Compound & Symmetry & Case & Method & Remark & Result \\
\hline
zirconium tin sulfide ZrSnS$_4$ & - & free-standing 2D crystal, biaxial in-plane strain ε = -1% & DFT-PBE & doubtful: the gap is so narrow that the bands may be inverted & direction-averaged hole mass m$_h$ (harmonic mean) 0.328 m0 \\
muriate of potash & - & - & WC & - & direction-averaged hole mass m$_h$ (harmonic mean) 1.625 m0 \\
rhombohedral AgAuO$_8$Cl$_2$ & R3m & - & PBE+D3(BJ) & doubtful & direction-averaged hole mass m$_h$ (harmonic mean) 1.417 m0 \\
trigonal scandium aluminum arsenide ScAlAs$_2$ & P3m1 & - & DFT (LDA) & - & direction-averaged hole mass m$_h$ (harmonic mean) 2.075 m0; arithmetic mean of the Voigt and Reuss shear moduli 14.13 GPa; isotropic Young's modulus in the Voigt–Reuss–Hill (VRH) scheme 39.55 GPa; elastic tensor component C$_{11}$ 90.54 GPa; elastic tensor component C$_{12}$ 48.50 GPa \\
ordered Sn$_{0.5}$Ge$_{0.5}$Se$_2$ & - & free-standing 2D crystal, biaxial in-plane strain ε = +2.4% & DFT (LDA) & doubtful: the gap is so narrow that the bands may be inverted & direction-averaged hole mass m$_h$ (harmonic mean) 0.365 m0 \\
monoclinic PbS$_2$O$_5$ & P2$_1$/c & - & mBJ & - & direction-averaged hole mass m$_h$ (harmonic mean) 1.786 m0 \\
tetragonal lanthanum yttrium scandium oxide LaYSc$_2$O$_6$ & P4/mmm & - & DFT-PBEsol & - & direction-averaged hole mass m$_h$ (harmonic mean) 0.694 m0 \\
β-zinc pyrovanadate & C2/m & under biaxial strain of +3% in the (010) plane, other dimensions fixed & PBE+U & doubtful & direction-averaged hole mass m$_h$ (harmonic mean) 1.529 m0 \\
tetragonal ordered Rb$_{0.5}$K$_{0.5}$NbO$_3$ & P4/mmm & uniaxially strained by +0.8% along [001] & DFT-PBE & doubtful & direction-averaged hole mass m$_h$ (harmonic mean) 1.524 m0 \\
rhombohedral ordered Hf$_{0.2}$Zr$_{0.4}$Ti$_{0.4}$O$_2$ & R$\bar{3}$m & - & DFT-PBE & - & direction-averaged hole mass m$_h$ (harmonic mean) 0.734 m0 \\
rhombohedral NbTaAgLiO$_6$ & R3 & - & DFT-PBE & doubtful & direction-averaged hole mass m$_h$ (harmonic mean) 2.031 m0 \\
tetragonal zinc indium telluride & I$\bar{4}$ & pressurized to 3 GPa & DFT-r2SCAN & - & direction-averaged hole mass m$_h$ (harmonic mean) 0.222 m0 \\
orthorhombic SnSi$_2$O$_6$ & C222 & - & DFT-PBEsol & doubtful & direction-averaged hole mass m$_h$ (harmonic mean) 1.901 m0 \\
monoclinic Pb$_6$SSe$_5$ & C2/m & - & DFT-PBE & doubtful & direction-averaged hole mass m$_h$ (harmonic mean) 0.133 m0 \\
Cd2ZnSeTe2 & P3m1 & - & r2SCAN+rVV10 & - & direction-averaged hole mass m$_h$ (harmonic mean) 0.218 m0 \\
trigonal ZrSi$_5$C$_6$ & P31m & - & GFN1-xTB (tight binding) & doubtful & direction-averaged hole mass m$_h$ (harmonic mean) 3.330 m0 \\
trigonal TiSi$_3$C$_4$ & P3m1 & -4.5% [11$\bar{2}$0] uniaxial strain, lateral dimensions fixed & DFT (LDA) & - & direction-averaged hole mass m$_h$ (harmonic mean) 0.803 m0; energy difference ΔE with respect to the unstrained lattice 31.67 meV atom⁻¹; uniaxial tensile stress (negative in compression) -21.62 GPa \\
monoclinic ordered Sn$_{0.75}$Ge$_{0.25}$O & C2/m & - & rev-vdW-DF2 & - & direction-averaged hole mass m$_h$ (harmonic mean) 1.507 m0 \\
rhombohedral lutetium gallium aluminum oxide LuGaAl$_2$O$_6$ & R3 & - & DFT-PBE & doubtful & direction-averaged hole mass m$_h$ (harmonic mean) 3.211 m0 \\
monoclinic ordered Mg$_{0.25}$Zn$_{0.75}$O & Pm & +3% [100]/[001] shear strain & DFT-PBE & - & direction-averaged hole mass m$_h$ (harmonic mean) 0.636 m0; energy difference ΔE with respect to the unstrained lattice 1.334 meV atom⁻¹; shear stress component 1.159 GPa \\
monoclinic ordered Mg$_{0.875}$Zn$_{0.125}$O & P2/m & - & DFT-PBE & doubtful & direction-averaged hole mass m$_h$ (harmonic mean) 2.486 m0 \\
cubic perovskite barium titanium oxide & - & +4.5% [001] uniaxial strain, lateral dimensions fixed & WC & doubtful & direction-averaged hole mass m$_h$ (harmonic mean) 1.225 m0 \\
orthorhombic ordered Cd$_{0.5}$Zn$_{0.5}$SnO$_2$ & Imm2 & pressurized to 6 GPa & r2SCAN+rVV10 & - & direction-averaged hole mass m$_h$ (harmonic mean) 0.345 m0 \\
tetragonal yttrium scandium nitride YScN$_2$ & P4/mmm & - & rSCAN & - & direction-averaged hole mass m$_h$ (harmonic mean) 0.362 m0; arithmetic mean of the Voigt and Reuss shear moduli 145.5 GPa; isotropic Young's modulus in the Voigt–Reuss–Hill (VRH) scheme 347.3 GPa; elastic tensor component C$_{11}$ 385.4 GPa; elastic tensor component C$_{12}$ 80.48 GPa \\
trigonal hafnium tin sulfide HfSnS$_4$ & P$\bar{3}$m1 & - & optB88-vdW & - & direction-averaged hole mass m$_h$ (harmonic mean) 0.883 m0 \\
trigonal AlGa$_2$P$_2$As & P3m1 & - & WC & - & direction-averaged hole mass m$_h$ (harmonic mean) 0.164 m0 \\
orthorhombic ordered Cd$_{0.75}$Zn$_{0.25}$Te$_{0.5}$Se$_{0.5}$ & Amm2 & uniaxially strained by -3.6% along [001] & DFT-PBEsol & - & direction-averaged hole mass m$_h$ (harmonic mean) 0.154 m0; energy difference ΔE with respect to the unstrained lattice 3.286 meV atom⁻¹; uniaxial tensile stress (negative in compression) -0.894 GPa \\
cubic cesium rubidium platinum iodide CsRbPtI$_6$ & F$\bar{4}$3m & (111) biaxial strain, ε = -2.4% & revTPSS & doubtful & direction-averaged hole mass m$_h$ (harmonic mean) 0.816 m0 \\
tetragonal La$_2$S$_2$Te & I4/mmm & pressurized to 6 GPa & DFT-PBEsol & - & direction-averaged hole mass m$_h$ (harmonic mean) 0.303 m0 \\
tetragonal strontium aluminum tantalate & P4/mmm & - & mBJ & - & direction-averaged hole mass m$_h$ (harmonic mean) 1.450 m0 \\
hexagonal Hf$_2$N$_2$S & P6$_3$/mmc & (0001) biaxial strain, ε = -3% & DFT-PBEsol & - & direction-averaged hole mass m$_h$ (harmonic mean) 0.408 m0; energy difference ΔE with respect to the unstrained lattice 33.38 meV atom⁻¹; mean biaxial stress (tension positive) -13.30 GPa \\
orthorhombic PAsO$_4$ & Cmcm & - & r2SCAN+D3(BJ)-ATM & - & direction-averaged hole mass m$_h$ (harmonic mean) 0.579 m0; arithmetic mean of the Voigt and Reuss shear moduli 49.72 GPa; isotropic Young's modulus in the Voigt–Reuss–Hill (VRH) scheme 125.7 GPa \\